Calculated properties

## iridium monosilicide (IrSi) in #62, MnP prototype, b < a < c setting, pure shear stress on (101) along [010], other strains free to relax
r²SCAN results
frequency of the softest zone-centre optical mode under 10.5% shear strain (negative values denote imaginary modes): 2.34 THz
frequency of the softest zone-centre optical mode under 14% shear strain (negative values denote imaginary modes): 2.41 THz

## PdSi in Pnma, MnP-type structure, axes b < a < c, in tension along [001], other stresses relaxed
r²SCAN results
lowest normal-mode frequency of a small supercell at tensile strain ε = 12.5% (centre-of-mass translations omitted, negative for an unstable mode): 1.81 THz

## titanium(IV) oxide (TiO₂) in #141, anatase, [110] tension, other stress components zero
r²SCAN results
remark: past the first instability in r2SCAN
lowest normal-mode frequency of a small supercell at tensile strain ε = 7.5% (centre-of-mass translations omitted, negative for an unstable mode): -0.97 THz
lowest normal-mode frequency of a small supercell at tensile strain ε = 10% (centre-of-mass translations omitted, negative for an unstable mode): -2.72 THz
lowest normal-mode frequency of a small supercell at tensile strain ε = 15% (centre-of-mass translations omitted, negative for an unstable mode): -6.55 THz
lowest normal-mode frequency of a small supercell at tensile strain ε = 22.5% (centre-of-mass translations omitted, negative for an unstable mode): -9.98 THz
lowest normal-mode frequency of a small supercell at tensile strain ε = 35% (centre-of-mass translations omitted, negative for an unstable mode): -13.55 THz

## LiNbO3 in R3c, LiNbO3-type structure, in biaxial tension in (11-20), equal strains in the plane, free along its normal
r²SCAN results
lowest normal-mode frequency of a small supercell at biaxial strain ε = 4% (centre-of-mass translations omitted, negative for an unstable mode): 3.52 THz
lowest normal-mode frequency of a small supercell at biaxial strain ε = 6% (centre-of-mass translations omitted, negative for an unstable mode): 2.93 THz

## aluminium arsenide (AlAs) in #216, fully relaxed (110)[1-10] shear deformation
r²SCAN results
lowest phonon frequency at 45.5% shear strain (small-supercell wavevectors, translational modes excluded, negative if imaginary): 1.23 THz

## RhAl in Pm-3m, in shear on (110) along [1-11], other stresses relaxed
r²SCAN results
lowest phonon frequency at 24.5% shear strain (small-supercell wavevectors, translational modes excluded, negative if imaginary): 0.22 THz

## carborundum (SiC) in #186, hexagonal wurtzite, shear plane (0001), shear direction [1-100], cell otherwise free to deform
r²SCAN results
lowest phonon frequency at 28% shear strain (small-supercell wavevectors, translational modes excluded, negative if imaginary): 3.27 THz

## gallium monosulfide (GaS) in #194, β-GaS structure, uniaxial tensile stress along [0001]
r²SCAN+rVV10 results
remark: the structure may change to another form before the highest stress
lowest normal-mode frequency of a small supercell at tensile strain ε = 6.2% (centre-of-mass translations omitted, negative for an unstable mode): 0.38 THz

## cadmium(II) selenide (CdSe) in #216, under [100] uniaxial tensile stress
r²SCAN results
remark: past the first instability in r2SCAN
lowest normal-mode frequency of a small supercell at tensile strain ε = 27.5% (centre-of-mass translations omitted, negative for an unstable mode): 0.81 THz
lowest normal-mode frequency of a small supercell at tensile strain ε = 30% (centre-of-mass translations omitted, negative for an unstable mode): 0.79 THz
lowest normal-mode frequency of a small supercell at tensile strain ε = 32.5% (centre-of-mass translations omitted, negative for an unstable mode): 0.77 THz
lowest normal-mode frequency of a small supercell at tensile strain ε = 35% (centre-of-mass translations omitted, negative for an unstable mode): -1.74 THz
lowest normal-mode frequency of a small supercell at tensile strain ε = 37.5% (centre-of-mass translations omitted, negative for an unstable mode): -2.59 THz
lowest normal-mode frequency of a small supercell at tensile strain ε = 42.5% (centre-of-mass translations omitted, negative for an unstable mode): -3.81 THz